* w-GaN:In with In at 8.33% of cation sites, (0001) epitaxial film, biaxial strain of +3%, alloy modelled by one Ga44In4N48 SQS, spatially uniform P reversal passing through hexagonal BN-like layers: HSE06 on r2SCAN+rVV10 geometries calculated electronic band gap (at the transition state) 2.61 eV
* antipolar orthorhombic Pbca HfO2 with a barium cation fraction of 6.25% and a compensating oxygen-vacancy concentration of 3.12% of O sites, polar-phase (001) in-plane lattice, ε∥ = -2%, this phase in its lowest-energy epitaxial orientation, single quasirandom Hf30Ba2O62 supercell: DFT (r2SCAN) (remark: not checked against measurements) calculated electronic band gap (counting any defect levels) 4.62 eV
* bilayer of BP on MoSSe in AbA Ca stacking (sites lettered from the bottom, anions upper case, MoSSe as Se-Mo-S from the bottom), site order bottom to top, uppercase = anion, coherently strained layers: optB86b-vdW (remark: not checked against measurements) calculated electronic band gap 0.98 eV
* tetragonal P42/nmc ZrO2 with La and V substituting 9.38% and 9.38% of the cations, respectively, zero pressure, one Zr26La3V3O64 SQS: DFT (r2SCAN) (remark: not checked against measurements; the tetragonal cell is distorted, and is tetragonal only on average) calculated electronic band gap (counting any defect levels) 2.62 eV
* B1-phase GaN with Ca occupying 12.5% and Sn occupying 12.5% of cation sites, zero pressure, one Ga36Ca6Sn6N48 SQS: HSE06 on r2SCAN+rVV10 geometries (remark: this method missed its lab check) calculated electronic band gap (counting any defect levels) 2.18 eV
* antipolar orthorhombic Pbca ZrO2 with a barium cation fraction of 6.25% and a compensating oxygen-vacancy concentration of 3.12% of O sites, polar-phase (001) in-plane lattice, ε∥ = -2%, this phase in its lowest-energy epitaxial orientation, single quasirandom Zr30Ba2O62 supercell: DFT (LDA) (remark: not checked against measurements) calculated electronic band gap (counting any defect levels) 3.65 eV
* charge-compensated Y-doped HfO2, space group Pbcn (No. 60), 6.25% cation-site doping, 1.56% of O sites vacant, polar-phase (001) in-plane lattice, ε∥ = -2%, this phase in its lowest-energy epitaxial orientation, single quasirandom Hf30Y2O63 supercell: HSE06 on r2SCAN+rVV10 geometries (remark: not checked against measurements) calculated electronic band gap (counting any defect levels) 4.99 eV
* rock salt AlN with Ga on 8.33% of the cation sites and Y on 8.33% of the cation sites, stress-free, one quasi-random Al40Ga4Y4N48 cell: HSE06 on r2SCAN+rVV10 geometries (remark: this method missed its lab check) calculated electronic band gap (counting any defect levels) 4.24 eV